First-principles data

PBEsol predicts that AlAs (F-43m, cubic) (under a constant hydrostatic tension of 2 GPa, in tension along [111], other stresses relaxed, stress and strain counted from the hydrostatic state) has a true tensile stress at 1% strain of 1.18 GPa, a true tensile stress at 2.5% strain of 2.90 GPa, a true tensile stress at 5% strain of 5.61 GPa, a true tensile stress at 7.5% strain of 8.00 GPa, a true tensile stress at 10% strain of 9.96 GPa and a true tensile stress at 12.5% strain of 11.4 GPa.
PBEsol predicts that an ordered alloy with sulfur at a site fraction x = 1/8 on the phosphorus sublattice of InP (F-43m, cubic) (neutral In8P7S cell of symmetry F-43m, in tension along [111], other stresses relaxed) has a true tensile stress at 13.8% strain of 9.58 GPa, a true tensile stress at 15% strain of 9.39 GPa and a true tensile stress at 17.5% strain of 8.95 GPa.
rev-vdW-DF2 predicts that WSe2 (P6_3/mmc, hexagonal) (2H polytype, in tension along [10-10], other stresses relaxed) has a true tensile stress at 1% strain of 1.75 GPa, a true tensile stress at 2.5% strain of 4.18 GPa, a true tensile stress at 5% strain of 7.75 GPa, a true tensile stress at 7.5% strain of 10.8 GPa, a true tensile stress at 10% strain of 13.4 GPa and a true tensile stress at 12.5% strain of 15.7 GPa.
PBEsol gives IrAl3 (P6_3/mmc, hexagonal) (Na3As-type structure, in tension along [10-10], other stresses relaxed) a true tensile stress at 1% strain of 0.89 GPa, a true tensile stress at 2.5% strain of 2.32 GPa, a true tensile stress at 5% strain of 4.13 GPa, a true tensile stress at 7.5% strain of 5.90 GPa, a true tensile stress at 8.8% strain of 7.00 GPa and a true tensile stress at 10% strain of 8.15 GPa.
r²SCAN gives CuZn (Pm-3m) (in tension along [100], other stresses relaxed) (remark: so low a stress is rough, and there may be a later peak) a true tensile stress at 7.5% strain of 0.42 GPa.
PBEsol gives an ordered alloy with gallium at a site fraction x = 1/16 on the ruthenium sublattice of Ru (P6_3/mmc, hexagonal) (neutral Ru15Ga cell of symmetry P-6m2, in tension along [0001], other stresses relaxed) a true tensile stress at 1% strain of 4.95 GPa, a true tensile stress at 2.5% strain of 11.8 GPa, a true tensile stress at 5% strain of 21.7 GPa, a true tensile stress at 7.5% strain of 29.6 GPa, a true tensile stress at 10% strain of 33.8 GPa and a true tensile stress at 12.5% strain of 34.5 GPa.
RPBE predicts that CaO (Fm-3m) (in tension along [111], other stresses relaxed) has a true tensile stress at 15% strain of 26.1 GPa and a true tensile stress at 17.5% strain of 29.7 GPa.
RPBE gives CdTe (F-43m) (in uniaxial strain normal to (100), lateral lattice held) a true tensile stress at 1.2% strain of 0.49 GPa, a true tensile stress at 3% strain of 1.19 GPa, a true tensile stress at 6% strain of 2.28 GPa, a true tensile stress at 9% strain of 3.28 GPa, a true tensile stress at 12% strain of 4.18 GPa and a true tensile stress at 15% strain of 5.00 GPa.